Calculations on the gas-phase reaction GaH2(OiPr) → GaH(OiPr) + H with ωB97M(2)//PBE0-D3(BJ) (remark: not checked against measurements) yield a bond dissociation enthalpy at 298 K of 335.5 kJ mol⁻¹.
With ωB97M(2)//PBE0-D3(BJ), we obtain for the gas-phase reaction YCp2(NHtBu) → YCp2 + NHtBu (remark: not checked against measurements) a bond dissociation enthalpy at 298 K of 386.5 kJ mol⁻¹.
Calculations on the gas-phase reaction BMe2(OSiMe3) → BMe2 + OSiMe3 with ωB97M(2)//PBE0-D3(BJ) (remark: not checked against measurements) yield a bond dissociation enthalpy at 298 K of 628.9 kJ mol⁻¹.
With CCSD(T)//PBE0-D3(BJ), we obtain for the gas-phase reaction AlBr3(PH3) → AlBr3 + PH3 a bond dissociation enthalpy at 298 K of 74.0 kJ mol⁻¹.
With r²SCAN-D4//PBE0-D3(BJ), we obtain for the gas-phase reaction GaH2Ph → GaH2 + Ph (remark: not checked against measurements) a bond dissociation enthalpy at 298 K of 337.7 kJ mol⁻¹.
Calculations on the gas-phase reaction Hf(NMe2)(OH)3 → Hf(OH)3 + NMe2 with CCSD(T)//PBE0-D3(BJ) (remark: not checked against measurements) yield a bond dissociation enthalpy at 298 K of 381.1 kJ mol⁻¹.
Calculations on the gas-phase reaction In(OiPr)3 → In(OiPr)2 + OiPr with PBE0-D3(BJ) (remark: not checked against measurements) yield a bond dissociation enthalpy at 298 K of 280.5 kJ mol⁻¹ and an entropy change of the reaction at 298 K and 1 bar of 203 J/(mol K).
With CCSD(T)//PBE0-D3(BJ), we obtain for the gas-phase reaction ZnCl(SH) → ZnCl + SH (remark: not checked against measurements) a bond dissociation enthalpy at 298 K of 354.3 kJ mol⁻¹.
With CCSD(T)//PBE0-D3(BJ), we obtain for the gas-phase reaction HfMeCl3 → HfCl3 + Me (remark: not checked against measurements) a bond dissociation enthalpy at 298 K of 321.0 kJ mol⁻¹.
With ωB97M(2)//PBE0-D3(BJ), we obtain for the gas-phase reaction WCl4(NMe2)2 → WCl3(NMe2)2 + Cl a bond dissociation enthalpy at 298 K of 255.7 kJ mol⁻¹.
With r²SCAN-D4//PBE0-D3(BJ), we obtain for the gas-phase reaction PMe2(hmds) → PMe2 + hmds (hmds: bis(trimethylsilyl)amido) (remark: not checked against measurements) a bond dissociation enthalpy at 298 K of 306.2 kJ mol⁻¹.
With PBE0-D3(BJ), we obtain for the gas-phase reaction Ti(NH2)(OMe)3 → Ti(NH2)(OMe)2 + OMe (remark: not checked against measurements) a bond dissociation enthalpy at 298 K of 374.0 kJ mol⁻¹ and an entropy change of the reaction at 298 K and 1 bar of 167 J/(mol K).
With CCSD(T)//PBE0-D3(BJ), we obtain for the gas-phase reaction InMe3(PMe3) → InMe3 + PMe3 a bond dissociation enthalpy at 298 K of 67.8 kJ mol⁻¹.
With ωB97M-V//PBE0-D3(BJ), we obtain for the gas-phase reaction RhH(PF3)4 → Rh(PF3)4 + H (remark: not checked against measurements) a bond dissociation enthalpy at 298 K of 321.2 kJ mol⁻¹, a ΔrG (298 K, 1 bar) of 278 kJ mol⁻¹, a ΔrG (500 K, 1 bar) of 249 kJ mol⁻¹ and a ΔrG (700 K, 1 bar) of 219 kJ mol⁻¹.
With r²SCAN-D4//PBE0-D3(BJ), we obtain for the gas-phase reaction AlMe3(NCMe) → AlMe3 + MeCN (NCMe: acetonitrile) (remark: this method missed its lab check) a bond dissociation enthalpy at 298 K of 75.8 kJ mol⁻¹.
Calculations on the gas-phase reaction Li(Me-amd) → Li + Me-amd (Me-amd: N,N'-dimethylacetamidinato) with PBE0-D3(BJ) (remark: not checked against measurements) yield a bond dissociation enthalpy at 298 K of 348.4 kJ mol⁻¹ and an entropy change of the reaction at 298 K and 1 bar of 127 J/(mol K).
Calculations on the gas-phase reaction ScFCl2 → ScCl2 + F with ωB97M-V//PBE0-D3(BJ) (remark: not checked against measurements) yield a bond dissociation enthalpy at 298 K of 642.4 kJ mol⁻¹, a ΔrG (298 K, 1 bar) of 604 kJ mol⁻¹, a ΔrG (500 K, 1 bar) of 577 kJ mol⁻¹ and a ΔrG (700 K, 1 bar) of 550 kJ mol⁻¹.
With ωB97M-V//PBE0-D3(BJ), we obtain for the gas-phase reaction GeF2Cl2 → GeFCl2 + F a bond dissociation enthalpy at 298 K of 500.1 kJ mol⁻¹, a ΔrG (298 K, 1 bar) of 455 kJ mol⁻¹, a ΔrG (500 K, 1 bar) of 424 kJ mol⁻¹ and a ΔrG (700 K, 1 bar) of 393 kJ mol⁻¹.
With ωB97M-V//PBE0-D3(BJ), we obtain for the gas-phase reaction Ir(iPr-amd)(C2H4)2 → Ir(iPr-amd)(C2H4) + C2H4 (iPr-amd: N,N'-diisopropylacetamidinato) (remark: not checked against measurements) a bond dissociation enthalpy at 298 K of 192.3 kJ mol⁻¹, a ΔrG (298 K, 1 bar) of 133 kJ mol⁻¹, a ΔrG (500 K, 1 bar) of 95 kJ mol⁻¹ and a ΔrG (700 K, 1 bar) of 57 kJ mol⁻¹.
With ωB97M(2)//PBE0-D3(BJ), we obtain for the gas-phase reaction GaH3(py) → GaH3 + pyridine (py: pyridine) (remark: this method missed its lab check) a bond dissociation enthalpy at 298 K of 96.6 kJ mol⁻¹.
Calculations on the gas-phase reaction Mo(CO)5(PMe3) → Mo(CO)4(PMe3) + CO with ωB97M-V//PBE0-D3(BJ) (remark: this method missed its lab check) yield a bond dissociation enthalpy at 298 K of 160.1 kJ mol⁻¹, a ΔrG (298 K, 1 bar) of 116 kJ mol⁻¹, a ΔrG (500 K, 1 bar) of 85 kJ mol⁻¹ and a ΔrG (700 K, 1 bar) of 55 kJ mol⁻¹.
Calculations on the gas-phase reaction Cr(CO)5(PF3) → Cr(CO)5 + PF3 with ωB97M(2)//PBE0-D3(BJ) (remark: this method missed its lab check) yield a bond dissociation enthalpy at 298 K of 188.4 kJ mol⁻¹.
Calculations on the gas-phase reaction GeI2 → GeI + I with ωB97M-V//PBE0-D3(BJ) (remark: spin-orbit coupling is treated only roughly) yield a bond dissociation enthalpy at 298 K of 240.2 kJ mol⁻¹, a ΔrG (298 K, 1 bar) of 206 kJ mol⁻¹, a ΔrG (500 K, 1 bar) of 183 kJ mol⁻¹ and a ΔrG (700 K, 1 bar) of 159 kJ mol⁻¹.
With PBE0-D3(BJ), we obtain for the gas-phase reaction AlCl2(NCO) → AlCl2 + NCO (remark: not checked against measurements) a bond dissociation enthalpy at 298 K of 487.3 kJ mol⁻¹ and an entropy change of the reaction at 298 K and 1 bar of 162 J/(mol K).